crystal, space group, case, method, remark, result
HfO2, Pca21, "C on O's site next to C on O's site, charge +1, spin 1/2, on the O site with 4 Hf at a mean 2.18 Å and the O site with 4 Hf at a mean 2.18 Å, about C1 symmetry, nucleus: O with 4 Hf at 2.11 to 2.33 Å, 3.48 Å from the atom with the most spin", PBEsol on HSE06 geometries, the electron may be partly the host's own, ¹⁷O Fermi contact term -11.3 MHz; anisotropic part b of the ¹⁷O hyperfine interaction (A∥ = a_iso + 2b) -3.71 MHz; ¹⁷O NQCC -1.26 MHz; spin-up minus spin-down electron count in the atom's Voronoi cell 0.030 electrons
alpha-alumina, -, "Mn(Al) defect, charge +1, spin 3/2, about C3 symmetry, nucleus: O with 3 Al at 1.88 to 2.02 Å and 1 Mn at 1.92 Å, 1.92 Å from the atom with the most spin, mean of 3 alike", r2SCAN on HSE06 geometries, in a test radical the isotropic part was over 25% off the all-electron value, ¹⁷O Fermi contact term -0.84 MHz; anisotropic part b of the ¹⁷O hyperfine interaction (A∥ = a_iso + 2b) 2.14 MHz
monoclinic ZrO2, P21/c, "Nb on Zr's site next to interstitial F, charge -2, spin 1, about C1 symmetry, nucleus: O with 2 Zr at 2.04 to 2.10 Å, 1 Nb at 2.18 Å and 1 F at 2.30 Å, 2.18 Å from the atom with the most spin", PBEsol on HSE06 geometries, -, ¹⁷O Fermi contact term 0.93 MHz; anisotropic part b of the ¹⁷O hyperfine interaction (A∥ = a_iso + 2b) 1.34 MHz; ¹⁷O NQCC 2.57 MHz; spin-up minus spin-down electron count in the atom's Voronoi cell 0.044 electrons